MgAu8 (space group C2/m); DFT-r2SCAN; volumetric mass density: 16.86 g cm⁻³; signed distance to the hull of all other phases (positive above): 25 meV atom⁻¹; DOS at the Fermi level: 0.30 per eV per atom
NaBaSb (space group Pnma); r²SCAN+rVV10; volumetric mass density: 4.52 g cm⁻³; signed distance to the hull of all other phases (positive above): -77 meV atom⁻¹; cohesive energy per atom: 3.12 eV atom⁻¹
half-Heusler ZrNiSn; DFT-r2SCAN; volumetric mass density: 7.81 g cm⁻³; cohesive energy per atom: 5.29 eV atom⁻¹ [expt.: density 7.81 g/cm³ (MgAgAs type, X-ray density, X-ray powder diffraction)]
CsSi2(NH)(NH2)N2 (space group P2_1, monoclinic); r²SCAN+rVV10; volumetric mass density: 3.54 g cm⁻³; signed distance to the hull of all other phases (positive above): 30 meV atom⁻¹; cohesive energy per atom: 4.49 eV atom⁻¹
KSnF3 (space group Pnma, orthorhombic); DFT-r2SCAN; volumetric mass density: 3.74 g cm⁻³; signed distance to the hull of all other phases (positive above): 48 meV atom⁻¹; cohesive energy per atom: 4.01 eV atom⁻¹
CsIrSi (space group P4/nmm, tetragonal); DFT-PBE; volumetric mass density: 5.46 g cm⁻³; signed distance to the hull of all other phases (positive above): 55 meV atom⁻¹; cohesive energy per atom: 4.60 eV atom⁻¹; DOS at the Fermi level: 0.51 per eV per atom
CuScS2 (space group P3m1, trigonal); DFT-r2SCAN; volumetric mass density: 3.96 g cm⁻³; signed distance to the hull of all other phases (positive above): -30 meV atom⁻¹; cohesive energy per atom: 4.95 eV atom⁻¹
Sc4O5S (space group P-3m1, trigonal); DFT-r2SCAN; volumetric mass density: 3.98 g cm⁻³; signed distance to the hull of all other phases (positive above): 80 meV atom⁻¹; cohesive energy per atom: 6.84 eV atom⁻¹
TiVN2 (space group P6_3/mmc, hexagonal); DFT-r2SCAN; volumetric mass density: 5.77 g cm⁻³; cohesive energy per atom: 6.26 eV atom⁻¹; DOS at the Fermi level: 0.652 per eV per atom
Mg3Pt4Hg (space group P4/mmm); DFT-r2SCAN; volumetric mass density: 13.67 g cm⁻³; signed distance to the hull of all other phases (positive above): 45 meV atom⁻¹; cohesive energy per atom: 4.23 eV atom⁻¹; DOS at the Fermi level: 0.23 per eV per atom
CuBeBr3 (space group P2221); r²SCAN+rVV10; volumetric mass density: 4.31 g cm⁻³; signed distance to the hull of all other phases (positive above): 23 meV atom⁻¹; cohesive energy per atom: 3.29 eV atom⁻¹
ZrBr4 (space group Pca2_1, orthorhombic); r²SCAN+rVV10; volumetric mass density: 4.26 g cm⁻³; signed distance to the hull of all other phases (positive above): -175 meV atom⁻¹; cohesive energy per atom: 3.96 eV atom⁻¹ [expt.: ZrBr4 (Pa-3): cohesive energy 3.75 eV per atom (heats of formation); ZrBr4 (phase not stated): density 3.98 g/cm³ (cubic)]